First-principles data

Compound & System & Functional & Remark & Result \\
\hline
amorphous GaZnO_x (Ga/Zn = 2/1) & Zn atom (neighbours O at 1.92, 2.12, 2.23 and 2.32 Å; H at 1.66 Å; nearest metal Ga at 2.90 Å; 1.66 Å from the defect) at interstitial H (charge -1; as H on metal; nearest metals Zn at 1.7 Å, Ga at 1.7 Å, Ga at 3.2 Å, Ga at 3.3 Å and Ga at 3.4 Å) & r²SCAN & such values missed their lab check; a learned potential made the glass; usually not the lowest form at this charge; includes a lasting rearrangement of the glass & ⁶⁷Zn quadrupolar coupling constant C_Q -22.2 MHz; quadrupolar asymmetry parameter η_Q 0.73 \\
amorphous GaZnO_x (Ga/Zn = 1/2) & Zn atom (bonded to 4 O; 3.82 Å from the defect) at an O vacancy holding two H (charge +2; as one H on metal and a hydroxyl; the missing O was bonded to 1 Ga and 3 Zn; nearest metals Zn at 1.7 Å, Zn at 2.0 Å, Zn at 2.9 Å, Ga at 3.0 Å and Zn at 3.1 Å) & LAK on r2SCAN geometries & such values missed their lab check; a learned potential made the glass; includes a lasting rearrangement of the glass & ⁶⁷Zn quadrupolar coupling constant C_Q 11.8 MHz \\
non-crystalline In–Ga–Zn oxide with [In]:[Ga]:[Zn] = 2:1:3 & Zn atom (bonded to 4 O; 2.93 Å from the defect) at an O vacancy holding one H (charge +1; as H on metal; the missing O was bonded to 4 In; nearest metals In at 2.1 Å, In at 2.2 Å, In at 2.4 Å, In at 2.7 Å and Zn at 3.0 Å) & HSE06 on r2SCAN geometries & such values missed their lab check; a learned potential made the glass & ⁶⁷Zn quadrupolar coupling constant C_Q 22.1 MHz \\
amorphous In-Ga-Zn oxide (In:Ga:Zn = 1:2:1) & Zn atom (bonded to 3 O; to 4 O without the defect; 2.65 Å from the defect) at an O vacancy (charge +2; the missing O was bonded to 1 In, 1 Ga and 2 Zn; nearest metals Ga at 2.5 Å, In at 2.6 Å, Zn at 2.6 Å, Zn at 3.4 Å and Ga at 3.5 Å) & HSE06 on r2SCAN geometries & such values missed their lab check; a learned potential made the glass & ⁶⁷Zn quadrupolar coupling constant C_Q 52.1 MHz \\
amorphous GaZnO_x (Ga/Zn = 1/1) & Zn atom (bonded to 4 O; to 5 O without the defect; 3.02 Å from the defect) at an O vacancy holding one H (charge -1; as H on metal; the missing O was bonded to 2 Ga and 1 Zn; nearest metals Ga at 1.9 Å, Zn at 2.1 Å, Ga at 2.6 Å, Zn at 3.0 Å and Zn at 3.1 Å) & LAK on r2SCAN geometries & such values missed their lab check; a learned potential made the glass; metals trap two of the electrons & ⁶⁷Zn quadrupolar coupling constant C_Q 36.0 MHz \\
amorphous InZnO_x (In/Zn = 1/5) & Zn atom (bonded to 5 O at 2.03 to 2.28 Å), defect-free, quenched sample 5 & HSE06 on r2SCAN geometries & such values missed their lab check; a learned potential made the glass & ⁶⁷Zn quadrupolar coupling constant C_Q 18.0 MHz \\
amorphous GaZnO_x (Ga/Zn = 1/5) & Zn atom (bonded to 4 O; 3.73 Å from the defect) at an O vacancy (charge 0; the missing O was bonded to 4 Zn; nearest metals Zn at 1.6 Å, Zn at 1.7 Å, Zn at 1.7 Å, Zn at 2.0 Å and Zn at 3.1 Å) & r²SCAN & such values missed their lab check; a learned potential made the glass & ⁶⁷Zn quadrupolar coupling constant C_Q 13.7 MHz; quadrupolar asymmetry parameter η_Q 0.56 \\
non-crystalline In–Ga–Zn oxide with [In]:[Ga]:[Zn] = 2:3:1 & Zn atom (bonded to 5 O; 2.84 Å from the defect) at interstitial H (charge +1; as a hydroxyl; nearest metals Ga at 2.5 Å, Zn at 2.6 Å, Zn at 2.8 Å, In at 2.9 Å and In at 2.9 Å) & HSE06 on r2SCAN geometries & such values missed their lab check; a learned potential made the glass & ⁶⁷Zn quadrupolar coupling constant C_Q -13.5 MHz \\
amorphous InZnO_x (In/Zn = 1/2) & Zn atom (bonded to 4 O; 2.03 Å from the defect) at an O vacancy (charge +2; the missing O was bonded to 5 Zn; nearest metals Zn at 2.0 Å, Zn at 2.1 Å, Zn at 2.1 Å, Zn at 2.5 Å and Zn at 2.5 Å) & r²SCAN & such values missed their lab check; a learned potential made the glass; includes a lasting rearrangement of the glass & ⁶⁷Zn quadrupolar coupling constant C_Q -20.2 MHz; quadrupolar asymmetry parameter η_Q 0.82 \\
amorphous InZnO_x (In/Zn = 2/1) & Zn atom (bonded to 4 O; 2.62 Å from the defect) at an O vacancy with one H 3.3 Å away (charge -1; as H on metal; the missing O was bonded to 3 In and 1 Zn; the metals nearest to the vacant site are In at 1.8 Å, In at 1.9 Å, In at 2.0 Å, In at 3.4 Å and In at 3.5 Å) & r²SCAN & such values missed their lab check; a learned potential made the glass; metals trap two of the electrons, and in HSE06 such forms are almost never as stable as charge +1 & ⁶⁷Zn quadrupolar coupling constant C_Q 26.4 MHz; quadrupolar asymmetry parameter η_Q 0.69 \\
non-crystalline In–Ga–Zn oxide with [In]:[Ga]:[Zn] = 5:1:3 & Zn atom (bonded to 4 O at 1.96 to 2.08 Å), defect-free, quenched sample 5 & r²SCAN & such values missed their lab check; a learned potential made the glass & ⁶⁷Zn quadrupolar coupling constant C_Q -8.9 MHz; quadrupolar asymmetry parameter η_Q 0.46 \\
amorphous In-Ga-Zn oxide (In:Ga:Zn = 1:3:6) & Zn atom (bonded to 4 O at 1.96 to 2.07 Å) (the higher in coupling of 2 such), defect-free, quenched sample 8 & HSE06 on r2SCAN geometries & such values missed their lab check; a learned potential made the glass & ⁶⁷Zn quadrupolar coupling constant C_Q 16.5 MHz \\
amorphous InGaZnO4 of low density (5.53 g/cm³) & Zn atom (bonded to 4 O; 3.50 Å from the defect) at an O vacancy with one H 2.6 Å away (charge -1; as H on metal; the missing O was bonded to 2 In and 1 Zn; the metals nearest to the vacant site are In at 1.5 Å, In at 1.9 Å, Zn at 3.3 Å, Zn at 3.4 Å and Zn at 3.5 Å) & HSE06 on r2SCAN geometries & such values missed their lab check; a learned potential made the glass; the structure isn't a minimum in HSE06; metals trap two of the electrons, and in HSE06 such forms are almost never as stable as charge +1 & ⁶⁷Zn quadrupolar coupling constant C_Q 28.2 MHz \\
non-crystalline In–Ga–Zn oxide with [In]:[Ga]:[Zn] = 3:1:2 & Zn atom (bonded to 5 O; 3.65 Å from the defect) at an O vacancy (charge +2; the missing O was bonded to 4 In; nearest metals In at 2.3 Å, In at 2.4 Å, In at 2.5 Å, In at 2.6 Å and Ga at 3.5 Å) & r²SCAN & such values missed their lab check; a learned potential made the glass & ⁶⁷Zn quadrupolar coupling constant C_Q 18.5 MHz; quadrupolar asymmetry parameter η_Q 0.61 \\
non-crystalline In–Ga–Zn oxide with [In]:[Ga]:[Zn] = 2:1:2 & Zn atom (bonded to 4 O and 1 H; to 4 O without the defect; 1.93 Å from the defect) at an O vacancy holding one H (charge -1; as H on metal; the missing O was bonded to 1 In, 1 Ga and 1 Zn; nearest metals Ga at 1.8 Å, Zn at 1.9 Å, Zn at 2.5 Å, In at 2.7 Å and Ga at 3.6 Å) & r²SCAN & such values missed their lab check; a learned potential made the glass; it may ionize in a larger cell; metals trap two of the electrons, and in HSE06 such forms are almost never as stable as charge +1 & ⁶⁷Zn quadrupolar coupling constant C_Q 17.1 MHz; quadrupolar asymmetry parameter η_Q 0.71 \\
amorphous Ga-Zn oxide (Ga:Zn = 5:1) & Zn atom (bonded to 4 O; 3.35 Å from the defect) at an O vacancy holding one H (charge -1; as H on metal; the missing O was bonded to 3 Ga; nearest metals Ga at 1.5 Å, Ga at 1.5 Å, Ga at 1.8 Å, Ga at 3.3 Å and Ga at 3.5 Å) & LAK on r2SCAN geometries & such values missed their lab check; a learned potential made the glass; metals trap two of the electrons & ⁶⁷Zn quadrupolar coupling constant C_Q 13.4 MHz \\
non-crystalline In–Ga–Zn oxide with [In]:[Ga]:[Zn] = 5:1:6 & Zn atom (bonded to 4 O; 3.37 Å from the defect) at an O vacancy holding one H (charge +1; as H on metal; the missing O was bonded to 3 In and 1 Ga; nearest metals Ga at 1.7 Å, In at 2.4 Å, In at 2.4 Å, In at 2.8 Å and Zn at 3.5 Å) & r²SCAN & such values missed their lab check; a learned potential made the glass & ⁶⁷Zn quadrupolar coupling constant C_Q 18.2 MHz; quadrupolar asymmetry parameter η_Q 0.28 \\
amorphous In-Ga-Zn oxide (In:Ga:Zn = 3:2:1) & Zn atom (bonded to 5 O; 3.02 Å from the defect) at an O vacancy holding one H (charge -1; as H on metal; the missing O was bonded to 1 In, 1 Ga and 2 Zn; nearest metals Ga at 1.8 Å, Zn at 1.8 Å, In at 2.4 Å, Zn at 2.4 Å and Ga at 2.6 Å) & HSE06 on r2SCAN geometries & such values missed their lab check; a learned potential made the glass; it may ionize in a larger cell; metals trap two of the electrons, and in HSE06 such forms are almost never as stable as charge +1 & ⁶⁷Zn quadrupolar coupling constant C_Q -8.9 MHz \\
non-crystalline In–Ga–Zn oxide with [In]:[Ga]:[Zn] = 1:1:4 & Zn atom (bonded to 4 O; 3.88 Å from the defect) at interstitial H (charge +1; as a hydroxyl; nearest metals Zn at 2.4 Å, Ga at 2.4 Å, Zn at 2.6 Å, In at 2.7 Å and Ga at 2.8 Å) & r²SCAN & such values missed their lab check; a learned potential made the glass; includes a lasting rearrangement of the glass & ⁶⁷Zn quadrupolar coupling constant C_Q -16.8 MHz; quadrupolar asymmetry parameter η_Q 0.30 \\
amorphous In-Zn oxide (In:Zn = 1:3) & Zn atom (bonded to 3 O; 3.43 Å from the defect) at an O vacancy (charge 0; the missing O was bonded to 1 In and 3 Zn; nearest metals Zn at 1.8 Å, Zn at 1.9 Å, In at 2.2 Å, Zn at 2.8 Å and Zn at 3.4 Å) & r²SCAN & such values missed their lab check; a learned potential made the glass & ⁶⁷Zn quadrupolar coupling constant C_Q 54.2 MHz; quadrupolar asymmetry parameter η_Q 0.35 \\
non-crystalline In–Ga–Zn oxide with [In]:[Ga]:[Zn] = 1:1:2 & Zn atom (bonded to 5 O; 3.84 Å from the defect) at an O vacancy (charge +2; the missing O was bonded to 2 Ga and 1 Zn; nearest metals Zn at 2.6 Å, Ga at 2.9 Å, Ga at 3.0 Å, Zn at 3.1 Å and Zn at 3.2 Å) & r²SCAN & such values missed their lab check; a learned potential made the glass; includes a lasting rearrangement of the glass & ⁶⁷Zn quadrupolar coupling constant C_Q 29.6 MHz; quadrupolar asymmetry parameter η_Q 0.79 \\
non-crystalline In–Ga–Zn oxide with [In]:[Ga]:[Zn] = 3:1:1 & Zn atom (bonded to 4 O; 3.63 Å from the defect) at an O vacancy holding one H (charge -1; as H on metal; the missing O was bonded to 2 In, 1 Ga and 1 Zn; nearest metals Zn at 2.0 Å, Ga at 2.1 Å, In at 2.3 Å, In at 2.5 Å and In at 3.2 Å) & HSE06 on r2SCAN geometries & such values missed their lab check; a learned potential made the glass; it may ionize in a larger cell; metals trap two of the electrons, and in HSE06 such forms are almost never as stable as charge +1 & ⁶⁷Zn quadrupolar coupling constant C_Q -30.8 MHz \\